Calculated properties

We ran r2SCAN+rVV10 on the reaction RuO4 → RuO3* + O* at a full inhibitor layer of ethanol (bound by EtOH → C2H5O* + ½ H2; 5.7 per nm²), less one molecule per cell, on bare Ru(0001) (1.57 nm² cell) (remark: an unconfirmed saddle; other bonds change too; the inhibitors move aside, over an unknown barrier) and found that its shorter of the two reacting Ru-O distances at the TS is 1.98 Å, its reacting Ru-O distance at the transition state (longer of two) is 2.28 Å and its distance between the two reacting ruthenium atoms at the transition state is 2.49 Å.

We ran TASK on a Si dangling bond (backed by three Si, a model of the Pb1 centre) with B in place of the Si near the interface of Si(001) surface covered with Si4O5N2 (1.1 Å from interface 2 on the Si side) (remark: one site in one model; the same calculation in HSE06 missed its lab check) and found that its 0/-1 CTL with respect to the VBM of Si is 0.94 eV.

We ran r2SCAN+rVV10 on the reaction CH3* → CH3(g) (desorption of a radical) at a surface Al atom on otherwise clean AlAs(110) (a neighbouring As bears nothing, 1.36 nm² cell) (remark: not checked against measurements) and found that its energy of desorption is 1.50 eV.

When a surface Ir atom (bonded to 9 Ir, and to Al of the adsorbate; 1.3 Å below the adsorbate-free surface's top heavy atom) beside reacted AlMe2Cl (split into CH3AlCl (on Ir and O) and CH3 (on O)) on O-covered Ir(111) (0.25 ML, fcc sites, 2×2) (adsorbed at an areal density of 0.98/nm²) is calculated with r2SCAN+rVV10 (remark: other products may be lower), the lower end of the Ir–Ir bond-length range is 2.63 Å, the d_max(Ir–Ir) is 2.81 Å and the r(Ir_surf–Al_ads) is 2.45 Å.

We ran r2SCAN-D4//ωB97X-D3(BJ) on the gas-phase dissociative ionization e⁻ + Rh(acac)(chd) → Rh(acac)⁺ + chd + 2 e⁻ (acac: acetylacetonato, chd: 1,3-cyclohexadiene) (remark: not checked against measurements) and found that its thermochemical threshold at 0 K is 10.20 eV.

When one CH4 molecule in Si4O5N2 with an amorphous structure (most stable site in a single supercell, center 2.63 Å from the nearest unperturbed host atom, shortest guest–host distance d(H–O) = 2.17 Å, static) is calculated with r2SCAN+rVV10 (remark: a learned potential made the glass), the guest harm. vib. freq. (7th highest, glass fixed) is 1330 1/cm, the guest harm. vib. freq. (8th highest, glass fixed) is 1320 1/cm, the guest harm. vib. freq. (9th highest, glass fixed) is 1320 1/cm, the guest harm. vib. freq. (10th highest, glass fixed) is 350 1/cm, the guest harm. vib. freq. (11th highest, glass fixed) is 330 1/cm and the guest harm. vib. freq. (12th highest, glass fixed) is 250 1/cm.

When a Zn atom (bonded to 4 O; 3.13 Å from the defect) at interstitial H (charge +1; as a hydroxyl; nearest metals Zn at 2.3 Å, Zn at 2.5 Å, In at 2.5 Å, In at 2.7 Å and In at 2.9 Å) in amorphous In-Ga-Zn-O (In:Ga:Zn = 5:1:6) is calculated with HSE06 on r2SCAN geometries (remark: such values missed their lab check; a learned potential made the glass), the ⁶⁷Zn NQCC (C_Q) is -18.0 MHz.

When tetragonal (P42/nmc) ZrO2 with Al on 18.8% of the cation sites and compensating vacancies on 4.69% of the O sites (stress-free, one quasi-random Zr26Al6O61 cell) is calculated with HSE06 (remark: the same calculation in r2SCAN+rVV10 missed its lab check; the tetragonal cell is distorted, and is tetragonal only on average), the mean static relative permittivity at constant strain is 24.1, the lowest eigenvalue of the clamped static dielectric tensor is 19.6, the second-largest principal static permittivity at constant strain is 24.9 and the largest principal static dielectric constant at fixed strain is 27.7.